Simulation summary

crystal	system	method	remark	result
a-Ga-Zn-O (cation ratio Ga:Zn = 1:2)	O atom (bonded to 1 Ga and 3 Zn; 3.23 Å from the defect) at an O vacancy (charge 0; the missing O was bonded to 2 Ga and 1 Zn; nearest metals Zn at 1.5 Å, Ga at 1.9 Å, Ga at 2.4 Å, Zn at 3.2 Å and Zn at 3.4 Å)	HSE06 on r2SCAN geometries	such values missed their lab check; a learned potential made the glass	quadrupole coupling C_Q of ¹⁷O -2.18 MHz
heavily doped InGaZnO₄ (R3m) in which 1.4×10²¹ arsenic atoms per cm³ replace 11.1% of the indium atoms	crystalline, separate Ga and Zn layers, periodic dopants (q = 0, site sym. m), undoped r2SCAN cell, w/o SOC	TASK on r2SCAN geometries	not checked against measurements; another form is close in energy, and other methods may prefer it; one dopant per cell can't show mixed charge states	number of free carriers per dopant in the host's bands 0.00
4H-SiC(1-100) with an overlayer of SiO₂	O atom (bonded to 2 Si at 1.63 to 1.65 Å with an angle of 124°; 3.1 Å from the defect's centre; 0.3 Å into the amorphous SiO2 from the interface) at interstitial H (charge -1; 1.2 Å into the amorphous SiO2 from the interface) in a stack	HSE06	one small model of the interface; its carriers may lie in a trap of the stack's own; atoms move off their sites; the H stays a proton, with its electrons on the stack's own atoms	intrinsic-atomic-orbital (IAO) charge of O (ground state) -0.88 e
a-In-Zn-O (cation ratio In:Zn = 1:2)	Zn atom (with a share of the trapped electrons; neighbours O at 1.95, 1.99 and 2.08 Å; nearest metal Zn at 2.48 Å; 1.68 Å from the defect) at an O vacancy (charge 0; the missing O was bonded to 4 Zn; nearest metals Zn at 1.6 Å, Zn at 1.7 Å, Zn at 1.8 Å, Zn at 2.4 Å and Zn at 3.4 Å)	r2SCAN ΔSCF	not checked against measurements; a learned potential made the glass	core-level Zn 2p binding-energy shift (relative to its element's mean in the defect-free film) -0.07 eV